Calculated properties

crystal & case & theory & length of its H-O bond to the surface (before the kick) [Å] & Bader charge of the kicked H (before the kick) [e] & mean Bader charge of the O bonded to it (before the kick) [e] \\
\hline
GaAs(110) with OH on all top-layer Ga sites and H on all top-layer As sites, one per site & recoil ejection of H from the surface, T = 0 K, cell area A = 1.35 nm², outward recoil ⊥ surface, outermost H bound to 1 surface O & r2SCAN & 0.97 & 0.64 & -1.27 \\